Simulation summary

We ran HSE06 on a pair made of Al incorporated on the Si sublattice and a vacant O site in α-quartz SiO2 (#154) (charge 0, spin 1/2, about C1 symmetry, nucleus: Si with 3 O at 1.60 to 1.61 Å, with the most spin) (remark: this charge is never the stable one) and found that its net unpaired spin inside the atomic Voronoi polyhedron is 0.557 electrons, its s-orbital spin population in the atom's PAW sphere is 0.079 electrons, its PAW-sphere p spin population of the atom is 0.124 electrons and its d-projected spin magnetization within the atom's PAW sphere is 0.026 electrons. When Rh on Si's site in diamond cubic Si (Fd-3m) (charge 0, spin 1/2, about C3v symmetry, nucleus: Si with 4 Si at 2.34 to 2.35 Å, 2.34 Å from the atom with the most spin, mean of 3 alike) is calculated with HSE06 (remark: sensitive to the k-mesh), the net unpaired spin inside the atomic Voronoi polyhedron is 0.015 electrons, the PAW-sphere p spin population of the atom is -0.002 electrons and the d-projected spin magnetization within the atom's PAW sphere is 0.004 electrons. When Si on Hf's site in HfO2 (Pca21) (charge -1, spin 1/2, about C1 symmetry, nucleus: Hf with 7 O at 2.10 to 2.25 Å, 3.28 Å from the atom with the most spin) is calculated with r2SCAN on HSE06 geometries (remark: the electron may be partly the host's own), the net unpaired spin inside the atomic Voronoi polyhedron is 0.008 electrons. When a H interstitial in 4H-SiC (4H polytype, charge 0, spin 1/2, about C3v symmetry, nucleus: Si with 4 C at 1.88 to 1.89 Å, 3.95 Å from the atom with the most spin, mean of 3 alike) is calculated with DD-PBE0 on HSE06 geometries (remark: this charge is never the stable one), the net unpaired spin inside the atomic Voronoi polyhedron is 0.017 electrons. We ran DD-PBE0 on HSE06 geometries on P on Si's site next to a vacancy of N in beta-Si3N4 (P63/m) (charge -3, spin 1/2, on the N site with 3 Si at a mean 1.74 Å, about Cs symmetry, nucleus: Si with 4 N at 1.63 to 1.78 Å, 4.07 Å from the atom with the most spin) (remark: its atoms moved far from the named sites) and found that its net unpaired spin inside the atomic Voronoi polyhedron is 0.013 electrons.